First-principles data

Calculations on Zr$_4$Pt$_7$Ge$_6$ [Im$\bar{3}$m, No. 229] (pressure: 5 GPa) with r²SCAN yield a unit-cell edge length a of 8.244 Å, a mass per unit volume of 12.84 g/cm^3, a mean NN distance of 2.653 Å, a shortest bond length from Zr to its first coordination sphere of 2.915 Å, a longest Zr–neighbour distance in the first coordination sphere of 2.958 Å and a relative volume change of -2.593 %. With r²SCAN, we obtain for Mo$_3$Au$_5$ [Cmmm, No. 65] (pressure: 6 GPa) a unit-cell edge length a of 8.524 Å, a b lattice parameter of 7.905 Å, a lattice parameter c of 3.865 Å, a mass per unit volume of 16.23 g/cm^3, a mean NN distance of 2.695 Å and an average Mo-site bond length (12 nearest neighbors) of 2.845 Å. Calculations on Li$_2$TeCl$_6$ [P$\bar{3}$1m, No. 162] (ε_[1$\bar{1}$00] = +3%, uniaxial) with HSE06+D3 yield a unit-cell edge length a of 6.547 Å, a lattice parameter c of 6.026 Å, a mass per unit volume of 2.680 g/cm^3, a mean NN distance of 2.537 Å, a shortest bond length from Li to its first coordination sphere of 2.539 Å and a longest Li–neighbour distance in the first coordination sphere of 2.616 Å. Calculations on wolframite-type scandium tantalate (ε_[010] = +1.2%, uniaxial) with HSE06 yield a unit-cell edge length a of 4.778 Å, a b lattice parameter of 5.767 Å, a lattice parameter c of 5.108 Å, a mass per unit volume of 6.841 g/cm^3, a mean NN distance of 1.953 Å and a shortest bond length from Ta to its first coordination sphere of 1.892 Å.